pseudomorphic Au film on Ag(111); DFT-PBEsol (remark: the same calculation in r2SCAN+rVV10 missed its lab check on wetting); ΔE_f (ML 1) per atom vs. unstrained bulk metal, negative for wetting: -0.15 eV; layer 2 addition energy per atom, relative to the equilibrium bulk metal: 0.04 eV; layer 3 addition energy per atom, relative to the equilibrium bulk metal: 0.03 eV; energy per unit area to cover the bare substrate with one monolayer taken from the bulk metal: -0.34 J/m2; average energy per atom to desorb the whole first monolayer as free atoms: 3.88 eV; energy per atom to bury the first monolayer beneath the top substrate layer: 0.05 eV
pseudomorphic Ru on Cu(110); r2SCAN+rVV10 (remark: this method missed its lab check on wetting); ΔE_f (ML 1) per atom vs. unstrained bulk metal, negative for wetting: 1.42 eV; layer 2 addition energy per atom, relative to the equilibrium bulk metal: -0.06 eV; layer 3 addition energy per atom, relative to the equilibrium bulk metal: 0.61 eV; energy per unit area to cover the bare substrate with one monolayer taken from the bulk metal: 2.54 J/m2; average energy per atom to desorb the whole first monolayer as free atoms: 5.25 eV; energy per atom to bury the first monolayer beneath the top substrate layer: -0.56 eV
pseudomorphic Ir film on Ag(111); rev-vdW-DF2 (remark: the same calculation in r2SCAN+rVV10 missed its lab check on wetting); ΔE_f (ML 1) per atom vs. unstrained bulk metal, negative for wetting: 1.43 eV; layer 2 addition energy per atom, relative to the equilibrium bulk metal: 0.16 eV; layer 3 addition energy per atom, relative to the equilibrium bulk metal: 0.15 eV; energy per unit area to cover the bare substrate with one monolayer taken from the bulk metal: 3.14 J/m2; average energy per atom to desorb the whole first monolayer as free atoms: 6.28 eV; energy per atom to bury the first monolayer beneath the top substrate layer: -0.43 eV
pseudomorphic Cu film on Ir(100); rev-vdW-DF2 (remark: the same calculation in r2SCAN+rVV10 missed its lab check on wetting); ΔE_f (ML 1) per atom vs. unstrained bulk metal, negative for wetting: -0.53 eV; layer 2 addition energy per atom, relative to the equilibrium bulk metal: 0.04 eV; layer 3 addition energy per atom, relative to the equilibrium bulk metal: -0.01 eV; energy per unit area to cover the bare substrate with one monolayer taken from the bulk metal: -1.15 J/m2; average energy per atom to desorb the whole first monolayer as free atoms: 4.13 eV; energy per atom to bury the first monolayer beneath the top substrate layer: 1.10 eV
coherent epitaxial Mo layer on clean TiN(100); DFT-PBEsol (remark: the same calculation in r2SCAN+rVV10 missed its lab check on wetting); ΔE_f (ML 1) per atom vs. unstrained bulk metal, negative for wetting: 1.68 eV; layer 2 addition energy per atom, relative to the equilibrium bulk metal: -0.26 eV; layer 3 addition energy per atom, relative to the equilibrium bulk metal: 0.25 eV; energy per unit area to cover the bare substrate with one monolayer taken from the bulk metal: 3.02 J/m2; average energy per atom to desorb the whole first monolayer as free atoms: 5.44 eV
pseudomorphic Nb on bare TiC(100); RPBE (remark: the same calculation in r2SCAN+rVV10 missed its lab check on wetting); ΔE_f (ML 1) per atom vs. unstrained bulk metal, negative for wetting: 0.55 eV; layer 2 addition energy per atom, relative to the equilibrium bulk metal: 0.25 eV; layer 3 addition energy per atom, relative to the equilibrium bulk metal: 0.14 eV; energy per unit area to cover the bare substrate with one monolayer taken from the bulk metal: 0.94 J/m2; average energy per atom to desorb the whole first monolayer as free atoms: 5.84 eV
pseudomorphic Cu film on Ta(110); RPBE (remark: the same calculation in r2SCAN+rVV10 missed its lab check on wetting); ΔE_f (ML 1) per atom vs. unstrained bulk metal, negative for wetting: -0.28 eV; layer 2 addition energy per atom, relative to the equilibrium bulk metal: 0.12 eV; layer 3 addition energy per atom, relative to the equilibrium bulk metal: 0.32 eV; energy per unit area to cover the bare substrate with one monolayer taken from the bulk metal: -0.57 J/m2; average energy per atom to desorb the whole first monolayer as free atoms: 3.32 eV; energy per atom to bury the first monolayer beneath the top substrate layer: 1.03 eV
pseudomorphic Ir on monolayer WS2; rev-vdW-DF2 (remark: the same calculation in r2SCAN+rVV10 missed its lab check on wetting); ΔE_f (ML 1) per atom vs. unstrained bulk metal, negative for wetting: 2.95 eV; layer 2 addition energy per atom, relative to the equilibrium bulk metal: 0.67 eV; layer 3 addition energy per atom, relative to the equilibrium bulk metal: 0.67 eV; energy per unit area to cover the bare substrate with one monolayer taken from the bulk metal: 5.43 J/m2; average energy per atom to desorb the whole first monolayer as free atoms: 4.75 eV
coherent epitaxial Ti layer on clean TiN(100); RPBE (remark: the same calculation in r2SCAN+rVV10 missed its lab check on wetting); ΔE_f (ML 1) per atom vs. unstrained bulk metal, negative for wetting: 0.29 eV; layer 2 addition energy per atom, relative to the equilibrium bulk metal: -0.22 eV; layer 3 addition energy per atom, relative to the equilibrium bulk metal: 0.11 eV; energy per unit area to cover the bare substrate with one monolayer taken from the bulk metal: 0.53 J/m2; average energy per atom to desorb the whole first monolayer as free atoms: 4.52 eV
pseudomorphic Ta film on Rh(110); r2SCAN+rVV10 (remark: this method missed its lab check on wetting; the slab's magnetism may be an artefact); ΔE_f (ML 1) per atom vs. unstrained bulk metal, negative for wetting: -0.57 eV; layer 2 addition energy per atom, relative to the equilibrium bulk metal: 0.40 eV; layer 3 addition energy per atom, relative to the equilibrium bulk metal: 0.22 eV; energy per unit area to cover the bare substrate with one monolayer taken from the bulk metal: -0.90 J/m2; average energy per atom to desorb the whole first monolayer as free atoms: 8.87 eV; energy per atom to bury the first monolayer beneath the top substrate layer: -0.98 eV
coherent epitaxial Au layer on clean TiC(100); r2SCAN+rVV10 (remark: this method missed its lab check on wetting); ΔE_f (ML 1) per atom vs. unstrained bulk metal, negative for wetting: 0.58 eV; layer 2 addition energy per atom, relative to the equilibrium bulk metal: -0.49 eV; layer 3 addition energy per atom, relative to the equilibrium bulk metal: 0.11 eV; energy per unit area to cover the bare substrate with one monolayer taken from the bulk metal: 0.99 J/m2; average energy per atom to desorb the whole first monolayer as free atoms: 3.24 eV
pseudomorphic Zn film on Al(111); RPBE (remark: the same calculation in r2SCAN+rVV10 missed its lab check on wetting); ΔE_f (ML 1) per atom vs. unstrained bulk metal, negative for wetting: -0.10 eV; layer 2 addition energy per atom, relative to the equilibrium bulk metal: 0.02 eV; layer 3 addition energy per atom, relative to the equilibrium bulk metal: 0.00 eV; energy per unit area to cover the bare substrate with one monolayer taken from the bulk metal: -0.22 J/m2; average energy per atom to desorb the whole first monolayer as free atoms: 0.84 eV; energy per atom to bury the first monolayer beneath the top substrate layer: 0.14 eV
pseudomorphic Cu film on Ti(0001); DFT-PBEsol (remark: the same calculation in r2SCAN+rVV10 missed its lab check on wetting; the slab's magnetism may be an artefact); ΔE_f (ML 1) per atom vs. unstrained bulk metal, negative for wetting: -0.15 eV; layer 2 addition energy per atom, relative to the equilibrium bulk metal: 0.37 eV; layer 3 addition energy per atom, relative to the equilibrium bulk metal: 0.31 eV; energy per unit area to cover the bare substrate with one monolayer taken from the bulk metal: -0.33 J/m2; average energy per atom to desorb the whole first monolayer as free atoms: 4.23 eV; energy per atom to bury the first monolayer beneath the top substrate layer: 0.55 eV
pseudomorphic Mo film on Al(111); RPBE (remark: the same calculation in r2SCAN+rVV10 missed its lab check on wetting); ΔE_f (ML 1) per atom vs. unstrained bulk metal, negative for wetting: 0.91 eV; layer 2 addition energy per atom, relative to the equilibrium bulk metal: 0.06 eV; layer 3 addition energy per atom, relative to the equilibrium bulk metal: 0.33 eV; energy per unit area to cover the bare substrate with one monolayer taken from the bulk metal: 2.05 J/m2; average energy per atom to desorb the whole first monolayer as free atoms: 4.74 eV; energy per atom to bury the first monolayer beneath the top substrate layer: -0.99 eV
pseudomorphic Al on Ag(111); r2SCAN+rVV10 (remark: this method missed its lab check on wetting); ΔE_f (ML 1) per atom vs. unstrained bulk metal, negative for wetting: -0.08 eV; layer 2 addition energy per atom, relative to the equilibrium bulk metal: -0.04 eV; layer 3 addition energy per atom, relative to the equilibrium bulk metal: 0.04 eV; energy per unit area to cover the bare substrate with one monolayer taken from the bulk metal: -0.18 J/m2; average energy per atom to desorb the whole first monolayer as free atoms: 3.82 eV; energy per atom to bury the first monolayer beneath the top substrate layer: 0.03 eV
pseudomorphic Pd on Pt(111); DFT-PBEsol (remark: the same calculation in r2SCAN+rVV10 missed its lab check on wetting); ΔE_f (ML 1) per atom vs. unstrained bulk metal, negative for wetting: -0.07 eV; layer 2 addition energy per atom, relative to the equilibrium bulk metal: -0.03 eV; layer 3 addition energy per atom, relative to the equilibrium bulk metal: 0.02 eV; energy per unit area to cover the bare substrate with one monolayer taken from the bulk metal: -0.17 J/m2; average energy per atom to desorb the whole first monolayer as free atoms: 4.52 eV; energy per atom to bury the first monolayer beneath the top substrate layer: -0.06 eV
pseudomorphic Al film on Rh(110); RPBE (remark: the same calculation in r2SCAN+rVV10 missed its lab check on wetting); ΔE_f (ML 1) per atom vs. unstrained bulk metal, negative for wetting: -1.88 eV; layer 2 addition energy per atom, relative to the equilibrium bulk metal: -0.11 eV; layer 3 addition energy per atom, relative to the equilibrium bulk metal: -0.20 eV; energy per unit area to cover the bare substrate with one monolayer taken from the bulk metal: -2.87 J/m2; average energy per atom to desorb the whole first monolayer as free atoms: 5.04 eV; energy per atom to bury the first monolayer beneath the top substrate layer: 0.02 eV
Al grown pseudomorphically on monolayer WS₂; r2SCAN+rVV10 (remark: this method missed its lab check on wetting); ΔE_f (ML 1) per atom vs. unstrained bulk metal, negative for wetting: 1.17 eV; layer 2 addition energy per atom, relative to the equilibrium bulk metal: 0.29 eV; layer 3 addition energy per atom, relative to the equilibrium bulk metal: 0.11 eV; energy per unit area to cover the bare substrate with one monolayer taken from the bulk metal: 2.16 J/m2; average energy per atom to desorb the whole first monolayer as free atoms: 2.56 eV
pseudomorphic Ir film on Co(0001); DFT-PBEsol (remark: the same calculation in r2SCAN+rVV10 missed its lab check on wetting); ΔE_f (ML 1) per atom vs. unstrained bulk metal, negative for wetting: 0.46 eV; layer 2 addition energy per atom, relative to the equilibrium bulk metal: 1.03 eV; layer 3 addition energy per atom, relative to the equilibrium bulk metal: 0.90 eV; energy per unit area to cover the bare substrate with one monolayer taken from the bulk metal: 1.40 J/m2; average energy per atom to desorb the whole first monolayer as free atoms: 7.92 eV; energy per atom to bury the first monolayer beneath the top substrate layer: 0.38 eV
pseudomorphic Fe film on V(100); r2SCAN+rVV10 (remark: this method missed its lab check on wetting; the slab's magnetism may be an artefact); ΔE_f (ML 1) per atom vs. unstrained bulk metal, negative for wetting: -0.14 eV; energy per unit area to cover the bare substrate with one monolayer taken from the bulk metal: -0.25 J/m2; average energy per atom to desorb the whole first monolayer as free atoms: 5.02 eV
pseudomorphic Rh film on Fe(110); r2SCAN+rVV10 (remark: this method missed its lab check on wetting); ΔE_f (ML 1) per atom vs. unstrained bulk metal, negative for wetting: -0.10 eV; layer 2 addition energy per atom, relative to the equilibrium bulk metal: 0.59 eV; layer 3 addition energy per atom, relative to the equilibrium bulk metal: 0.39 eV; energy per unit area to cover the bare substrate with one monolayer taken from the bulk metal: -0.28 J/m2; average energy per atom to desorb the whole first monolayer as free atoms: 5.89 eV; energy per atom to bury the first monolayer beneath the top substrate layer: 0.24 eV
pseudomorphic Zn film on Pd(111); DFT-PBEsol (remark: the same calculation in r2SCAN+rVV10 missed its lab check on wetting); ΔE_f (ML 1) per atom vs. unstrained bulk metal, negative for wetting: -0.77 eV; layer 2 addition energy per atom, relative to the equilibrium bulk metal: -0.09 eV; layer 3 addition energy per atom, relative to the equilibrium bulk metal: -0.02 eV; energy per unit area to cover the bare substrate with one monolayer taken from the bulk metal: -1.89 J/m2; average energy per atom to desorb the whole first monolayer as free atoms: 2.35 eV; energy per atom to bury the first monolayer beneath the top substrate layer: -0.43 eV
pseudomorphic Ru film on Ni(110); DFT-PBEsol (remark: the same calculation in r2SCAN+rVV10 missed its lab check on wetting; the program warned about an electronic state); ΔE_f (ML 1) per atom vs. unstrained bulk metal, negative for wetting: 0.72 eV; layer 2 addition energy per atom, relative to the equilibrium bulk metal: 0.45 eV; layer 3 addition energy per atom, relative to the equilibrium bulk metal: 0.65 eV; energy per unit area to cover the bare substrate with one monolayer taken from the bulk metal: 1.35 J/m2; average energy per atom to desorb the whole first monolayer as free atoms: 7.05 eV; energy per atom to bury the first monolayer beneath the top substrate layer: -0.34 eV
pseudomorphic Rh on Cu(100); r2SCAN+rVV10 (remark: this method missed its lab check on wetting; a stack has a lower form in a 2×2 cell); ΔE_f (ML 1) per atom vs. unstrained bulk metal, negative for wetting: 0.45 eV; layer 2 addition energy per atom, relative to the equilibrium bulk metal: 0.31 eV; energy per unit area to cover the bare substrate with one monolayer taken from the bulk metal: 1.13 J/m2; average energy per atom to desorb the whole first monolayer as free atoms: 5.34 eV; energy per atom to bury the first monolayer beneath the top substrate layer: -0.12 eV
pseudomorphic Co film on Au(100); rev-vdW-DF2 (remark: the same calculation in r2SCAN+rVV10 missed its lab check on wetting); ΔE_f (ML 1) per atom vs. unstrained bulk metal, negative for wetting: 1.34 eV; layer 2 addition energy per atom, relative to the equilibrium bulk metal: -0.19 eV; layer 3 addition energy per atom, relative to the equilibrium bulk metal: 0.23 eV; energy per unit area to cover the bare substrate with one monolayer taken from the bulk metal: 2.52 J/m2; average energy per atom to desorb the whole first monolayer as free atoms: 3.83 eV; energy per atom to bury the first monolayer beneath the top substrate layer: -0.81 eV
pseudomorphic W film on Mg(0001); rev-vdW-DF2 (remark: the same calculation in r2SCAN+rVV10 missed its lab check on wetting); ΔE_f (ML 1) per atom vs. unstrained bulk metal, negative for wetting: 3.08 eV; layer 2 addition energy per atom, relative to the equilibrium bulk metal: -0.52 eV; layer 3 addition energy per atom, relative to the equilibrium bulk metal: 1.07 eV; energy per unit area to cover the bare substrate with one monolayer taken from the bulk metal: 5.60 J/m2; average energy per atom to desorb the whole first monolayer as free atoms: 5.66 eV; energy per atom to bury the first monolayer beneath the top substrate layer: -1.09 eV
pseudomorphic Pd film on Zr(0001); RPBE (remark: the same calculation in r2SCAN+rVV10 missed its lab check on wetting; the slab's magnetism may be an artefact; this method wrongly makes the bulk metal magnetic); ΔE_f (ML 1) per atom vs. unstrained bulk metal, negative for wetting: -1.16 eV; layer 2 addition energy per atom, relative to the equilibrium bulk metal: 0.59 eV; layer 3 addition energy per atom, relative to the equilibrium bulk metal: 0.29 eV; energy per unit area to cover the bare substrate with one monolayer taken from the bulk metal: -2.02 J/m2
pseudomorphic Zn on Zr(0001); rev-vdW-DF2 (remark: the same calculation in r2SCAN+rVV10 missed its lab check on wetting); ΔE_f (ML 1) per atom vs. unstrained bulk metal, negative for wetting: -0.32 eV; layer 2 addition energy per atom, relative to the equilibrium bulk metal: 0.00 eV; layer 3 addition energy per atom, relative to the equilibrium bulk metal: 0.01 eV; energy per unit area to cover the bare substrate with one monolayer taken from the bulk metal: -0.57 J/m2; average energy per atom to desorb the whole first monolayer as free atoms: 1.42 eV; energy per atom to bury the first monolayer beneath the top substrate layer: 0.34 eV
pseudomorphic Pd film on Mo(100); r2SCAN+rVV10 (remark: this method missed its lab check on wetting; the slab's magnetism may be an artefact; this method wrongly makes the bulk metal magnetic); ΔE_f (ML 1) per atom vs. unstrained bulk metal, negative for wetting: -0.79 eV; layer 2 addition energy per atom, relative to the equilibrium bulk metal: -0.16 eV; layer 3 addition energy per atom, relative to the equilibrium bulk metal: 0.21 eV; energy per unit area to cover the bare substrate with one monolayer taken from the bulk metal: -1.29 J/m2
pseudomorphic Pt film on Rh(111); rev-vdW-DF2 (remark: the same calculation in r2SCAN+rVV10 missed its lab check on wetting); ΔE_f (ML 1) per atom vs. unstrained bulk metal, negative for wetting: -0.36 eV; layer 2 addition energy per atom, relative to the equilibrium bulk metal: 0.05 eV; layer 3 addition energy per atom, relative to the equilibrium bulk metal: 0.07 eV; energy per unit area to cover the bare substrate with one monolayer taken from the bulk metal: -0.92 J/m2; energy per atom to bury the first monolayer beneath the top substrate layer: 0.45 eV
pseudomorphic Fe film on Ir(100); rev-vdW-DF2 (remark: the same calculation in r2SCAN+rVV10 missed its lab check on wetting); ΔE_f (ML 1) per atom vs. unstrained bulk metal, negative for wetting: -0.14 eV; layer 2 addition energy per atom, relative to the equilibrium bulk metal: 0.04 eV; layer 3 addition energy per atom, relative to the equilibrium bulk metal: -0.01 eV; energy per unit area to cover the bare substrate with one monolayer taken from the bulk metal: -0.31 J/m2; average energy per atom to desorb the whole first monolayer as free atoms: 5.18 eV; energy per atom to bury the first monolayer beneath the top substrate layer: -0.05 eV
coherent epitaxial Os layer on clean TiC(100); DFT-PBEsol (remark: the same calculation in r2SCAN+rVV10 missed its lab check on wetting); ΔE_f (ML 1) per atom vs. unstrained bulk metal, negative for wetting: 1.83 eV; layer 2 addition energy per atom, relative to the equilibrium bulk metal: -0.14 eV; layer 3 addition energy per atom, relative to the equilibrium bulk metal: 1.09 eV; energy per unit area to cover the bare substrate with one monolayer taken from the bulk metal: 3.15 J/m2; average energy per atom to desorb the whole first monolayer as free atoms: 7.63 eV